First-principles data

MgLaPd (No. 189), neutral Mg on the La site (Mg_La), vs. pure elements, 27 atoms/cell
functional: revTPSS
remark: doubtful: it includes the strain energy of another functional's geometry
defect formation energy: 0.91 eV

Sc2GaAl5N8 (Cm), neutral Al vacancy (site 3 of 4), 32-atom cell, from the pure elements
functional: DFT (PBEsol)
remark: doubtful
defect formation energy: 9.04 eV

SrRhGe3 (No. 107), neutral vacancy on the Ge sublattice (V_Ge) (4-fold site), vs. pure elements, 25 atoms/cell
functional: DFT (PBEsol)
defect formation energy: 1.98 eV

SrPdSb (No. 194), neutral B interstitial defect (B_i), vs. pure elements, 24 atoms/cell
functional: LAK
remark: doubtful: it includes the strain energy of another functional's geometry
defect formation energy: 1.39 eV